Simulation summary

When ZnSn(BO₃)₂ [R3̄, #148] is calculated with DFT (r2SCAN), the density-of-states mass of conduction electrons is 0.56 m_e, the CB effective density of states at 300 K is 1.1e+19 cm⁻³, the energy difference between the first and second conduction bands is 3.16 eV, the effective mass of holes is 1.8 m_e, the density of states effective mass of holes is 6.6 m_e and the valence band effective density of states Nv at 300 K is 4.2e+20 cm⁻³.
When MnIn₂O₅ [Pnma, #62] is calculated with r2SCAN+U, the avg. Bader charge (Mn) is 2.04 e, the avg. Bader charge (In) is 1.98 e and the avg. Bader charge (O) is -1.20 e.